| crystal | symmetry | case | theory | remark | result |
|---|---|---|---|---|---|
| Al5 Ni6 Si1 | Cmmm | - | GGA-PBEsol | - | density 6.169 g/cm³; mean distance to the nearest neighbour 2.424 Å; lattice constant a 4.015 Å; lattice constant b 12.06 Å; lattice constant c 5.725 Å; mean distance from the Ni site to its 14 nearest neighbours 2.631 Å |
| beta-lithium phosphate | - | under uniaxial strain of -2% in the [100] direction | PET-OMat-S (machine-learned potential) | - | energy relative to the unstrained cell 1.215 meV/atom; uniaxial stress, positive in tension -1.925 GPa |
| manganese gallium selenide (MnGa$_2$Se$_4$) | I$\bar{4}$ | spin spiral with a rotation angle of 90° | GGA-PBEsol | - | mean distance to the nearest neighbour 2.433 Å |
| TaTiCo6 | Pmm2 | -1% biaxial strain in the (001) plane | r²SCAN | doubtful | net magnetic moment 0.87 μB/atom |
| Ba1 Cu1 O6 S1 | P312 | - | revTPSS | - | net magnetic moment 0.11 μB/atom |
| gamma-trititanium pentoxide | - | -3.6% uniaxial deformation along [100], cell otherwise fixed | PBEsol+DMFT | - | largest lasting moment of a d shell in the paramagnet 0.389 μB; largest instantaneous moment of a d shell 1.338 μB; mass enhancement of the quasiparticles 1.509 |
| Cd5 Se2 Te5 Zn2 | R3m | under uniaxial strain of +0.8% in the [0001] direction | GGA-PBEsol | - | volume 30.8 Å³/atom |
| Sc2Mn2Ga2C | C2/m | at 10 GPa | GGA-PBEsol | - | longest distance from Mn to its first shell of neighbours 1.801 Å; change in volume -6.149 % |